According to PET-OMat-S (machine-learned potential), intermetallic Zr4Ni5Ag3Sn4 in P-43m has an E_form of -0.30 eV atom⁻¹.
At the PET-MAD-S 1.6 (machine-learned potential) level, intermetallic HfTaZr in Imma shows an E_form of 0.20 eV atom⁻¹.
According to SevenNet-0 (machine-learned potential), CuAlSe2 (copper aluminum selenide) in Pmn21 has an E_form of -0.58 eV atom⁻¹.
At the r2SCAN+SOC level, the barium gold lead arsenide Ba2Au3Pb4As in P-4m2 shows an E_form of -0.51 eV atom⁻¹.
At the SevenNet-l3i5 (machine-learned potential) level, the bismuth rhodium fluoride BiRhF6 in R-3 shows an E_form of -2.00 eV atom⁻¹.
At the PET-OMat-S (machine-learned potential) level, FeCo4Pd in P3m1 shows an E_form of 0.05 eV atom⁻¹.
According to r2SCAN, Sc2Cr2CSi2 in C2/m has an E_form of -0.55 eV atom⁻¹.
At the PBEsol level, MgMn6Se5Te2 in R3m shows an E_form of -0.21 eV atom⁻¹.
According to PBEsol, intermetallic CaPdAgSn2 in F222 (ordered F222 structure) has an E_form of -0.48 eV atom⁻¹.
At the r2SCAN level, ordered Cd0.8Hg0.2O in C2/m shows an E_form of -1.05 eV atom⁻¹.
According to PBEsol, NbBAsO in P4/nmm has an E_form of -0.29 eV atom⁻¹.
According to MACE-MPA-0 (machine-learned potential), CuGe2SSe2 in Imm2 has an E_form of -0.16 eV atom⁻¹.
According to r2SCAN+D3(BJ), SnSeTe in P1 (remark: doubtful: it includes the strain energy of another functional's geometry) has an E_form of -0.22 eV atom⁻¹.
According to HSE06, ordered Si2Se2.5S0.5 in C2/m (remark: doubtful: it includes the strain energy of another functional's geometry) has an E_form of -0.13 eV atom⁻¹.
According to PBEsol, Zn5OTe4 in I-4 has an E_form of -0.54 eV atom⁻¹.
At the r2SCAN level, GaAl3PAs3 in P3m1 shows an E_form of -0.60 eV atom⁻¹.
At the PET-OMAD-S (machine-learned potential) level, ordered Cd0.2Hg0.4Zn0.4S in R3m shows an E_form of -0.50 eV atom⁻¹.
At the rev-vdW-DF2 level, the platinum tin selenide PtSnSe3 in P-1 (ordered P-1 structure) shows an E_form of -0.33 eV atom⁻¹.
According to r2SCAN, the barium strontium rhodium oxide BaSr2RhO5 in Immm has an E_form of -2.41 eV atom⁻¹.
At the LDA level, Sc2InAuSe4 in P2/m shows an E_form of -0.99 eV atom⁻¹.
According to SCAN, HfSiC2 in P63mc has an E_form of -0.19 eV atom⁻¹.
According to r2SCAN+D3(BJ), InGa3Tl4Se8 in P3m1 has an E_form of -0.42 eV atom⁻¹.
At the HSE06 level, intermetallic Au3Sn in Fm-3m shows an E_form of -0.01 eV atom⁻¹.
At the r2SCAN level, intermetallic Ir2NiCu2Al5 in Cm shows an E_form of -0.55 eV atom⁻¹.
At the r2SCAN level, intermetallic Ta8Ru3Cd in P4/mmm shows an E_form of -0.14 eV atom⁻¹.
According to optB88-vdW, GeSb2Se4 in I-4m2 has an E_form of -0.13 eV atom⁻¹.
At the MS2 level, the hafnium platinum nickel germanide Hf3Pt2NiGe3 in P3m1 (remark: doubtful: it includes the strain energy of another functional's geometry) shows an E_form of -0.89 eV atom⁻¹.
According to PBEsol, Co3NiAl4 in Im-3m has an E_form of -0.63 eV atom⁻¹.
According to LDA, Li2Ga2SiS6 in Cc (remark: doubtful: it includes the strain energy of another functional's geometry) has an E_form of -1.00 eV atom⁻¹.
At the optPBE-vdW level, scheelite-type barium molybdate(VI) in I41/a shows an E_form of -2.83 eV atom⁻¹. In experiments on it, the formation enthalpy is -370 kcal/mol (298 K).
At the rev-vdW-DF2 level, Ge2BiSbTe6 in Cm (remark: doubtful: it includes the strain energy of another functional's geometry) shows an E_form of -0.09 eV atom⁻¹.
At the MACE-MPA-0 (machine-learned potential) level, PtSn4S8Se2 in P3m1 (remark: doubtful: it includes the strain energy of another functional's geometry) shows an E_form of -0.37 eV atom⁻¹.